First-principles data

SrAlB2O6 in R-3, at 6 GPa by LDA → mean density of states in a window of roughly ±0.2 eV centred on E_F 0.791 states/eV per atom
VCr2CoRh4 in I4/mmm, no. 139 by PBEsol (remark: doubtful) → mean density of states in a window of roughly ±0.2 eV centred on E_F 1.134 states/eV per atom, spin polarisation near the Fermi level 25.43 %, maximum site-projected spin moment 1.418 Bohr magnetons
Pd2CuSn in Pmmn, no. 59 by WC → mean density of states in a window of roughly ±0.2 eV centred on E_F 0.405 states/eV per atom
VPdTe4 in Cm, no. 8 by HSE06 → mean density of states in a window of roughly ±0.2 eV centred on E_F 0.273 states/eV per atom, spin polarisation near the Fermi level 0.67 %, maximum site-projected spin moment 1.560 Bohr magnetons
BaCu2P2 in I4/mmm, no. 139, +1.2% biaxial strain in the (100) plane by PBEsol → mean density of states in a window of roughly ±0.2 eV centred on E_F 0.483 states/eV per atom, ΔE vs. the undeformed cell 2.366 meV/atom, direction-averaged in-plane stress σ_ip (positive for tension) 1.775 GPa
Mn2Ni3 in R-3m, no. 166, -3.6% biaxial strain in the (10-10) plane, other dimensions held by SOGGA11 (remark: doubtful) → mean density of states in a window of roughly ±0.2 eV centred on E_F 1.616 states/eV per atom, maximum site-projected spin moment 0.350 Bohr magnetons
ZrSe in P-62m, no. 189 by PBEsol → mean density of states in a window of roughly ±0.2 eV centred on E_F 0.346 states/eV per atom, arithmetic mean of the Voigt and Reuss shear moduli 39.78 GPa, Hill-averaged Young's modulus 106.3 GPa, single-crystal elastic constant C11 140.7 GPa, single-crystal elastic constant C12 100.1 GPa, single-crystal elastic constant C13 75.22 GPa
Ti3Mo2C2N3 in R3m, no. 160, at 8 GPa by LDA → mean density of states in a window of roughly ±0.2 eV centred on E_F 0.425 states/eV per atom
SrPtGe3 in I4mm, no. 107, -1.5% biaxial strain in the (001) plane by rev-vdW-DF2 → mean density of states in a window of roughly ±0.2 eV centred on E_F 0.336 states/eV per atom, ΔE vs. the undeformed cell 3.427 meV/atom, direction-averaged in-plane stress σ_ip (positive for tension) -1.658 GPa
ScBi2S4 in R-3m, no. 166, on the lattice of ScBi2Se4 by r2SCAN (remark: doubtful: a control may not isolate what it is meant to, or may not be quite as described) → mean density of states in a window of roughly ±0.2 eV centred on E_F 0.719 states/eV per atom
TcCuF6 in R-3, +0.75% biaxial strain in the (0001) plane by r2SCAN (remark: doubtful: the average over energy may be far from the value at the Fermi level itself, and can even change the other way) → mean density of states in a window of roughly ±0.2 eV centred on E_F 1.504 states/eV per atom
Ca2MgPt4Ge3 in P-4m2, no. 115, -2% biaxial strain in the (110) plane by r2SCAN → mean density of states in a window of roughly ±0.2 eV centred on E_F 0.469 states/eV per atom, direction-averaged in-plane stress σ_ip (positive for tension) -0.432 GPa
Co2AuSn4 in R-3m, no. 166, at 2.5 GPa by MS-PBEl → mean density of states in a window of roughly ±0.2 eV centred on E_F 0.468 states/eV per atom
ordered Ba0.5Sr0.5Al2Ge2 in Cmmm, no. 65, +3% shear strain between [100] and [001] by MS1 → mean density of states in a window of roughly ±0.2 eV centred on E_F 0.192 states/eV per atom
NbF4 in I4/mmm by LDA → mean density of states in a window of roughly ±0.2 eV centred on E_F 0.661 states/eV per atom
Ti3Co3GeSi2 in P-6, no. 174 by r2SCAN → mean density of states in a window of roughly ±0.2 eV centred on E_F 0.681 states/eV per atom
CaCuO2 in P21/m, no. 11, at 6 GPa by PBEsol → mean density of states in a window of roughly ±0.2 eV centred on E_F 0.250 states/eV per atom
SnAu2SbBi2 in Cm, no. 8 by HSE06 (remark: doubtful: it relaxed to a cell whose proportions differ from the given one's by over 8%) → mean density of states in a window of roughly ±0.2 eV centred on E_F 0.285 states/eV per atom
LaRu2Si in Cmcm by r2SCAN → mean density of states in a window of roughly ±0.2 eV centred on E_F 0.563 states/eV per atom
La2Co4InGa3 in P-4m2 by PBEsol → mean density of states in a window of roughly ±0.2 eV centred on E_F 0.643 states/eV per atom
TaCr2 in Fd-3m, no. 227 by r2SCAN+rVV10 → mean density of states in a window of roughly ±0.2 eV centred on E_F 0.870 states/eV per atom
Ru2CoNi2Al3 in R3m, no. 160, +2% uniaxial strain along [1-100] by PBEsol → mean density of states in a window of roughly ±0.2 eV centred on E_F 0.773 states/eV per atom, spin polarisation near the Fermi level -47.71 %, maximum site-projected spin moment 1.685 Bohr magnetons, ΔE vs. the undeformed cell 3.201 meV/atom, uniaxial stress (tension positive) 4.006 GPa
PtP in R-3m, no. 166, -4.5% biaxial strain in the (0001) plane by HSE06 → mean density of states in a window of roughly ±0.2 eV centred on E_F 0.382 states/eV per atom, average electron speed at the Fermi level 8.109 10⁵ m/s
Ca2Au3Ga in R-3m, no. 166 by r2SCAN+rVV10 → mean density of states in a window of roughly ±0.2 eV centred on E_F 0.463 states/eV per atom